Calculated properties

Zn2Ge2P3Sb (space group C2) / r2SCAN meta-GGA (remark: doubtful) / average electron effective mass: 0.13 mₑ
VCo8 (space group I4/mmm) / r2SCAN meta-GGA (remark: doubtful; without LO-TO splitting) / highest optical phonon frequency at Γ: 278 cm-1
Ta2Mo2Si2BC5 (space group Cm), closely spaced dopants / MS1 / mean density of states in a window of roughly ±0.4 eV centred on EF: 0.456 states/eV per atom
Ca2GaAl (space group Cmcm), aluminum-site indium, 1 out of 8 / rev-vdW-DF2 (remark: doubtful: it includes the strain energy of another functional's geometry) / substitution energy E_sub: -0.1 eV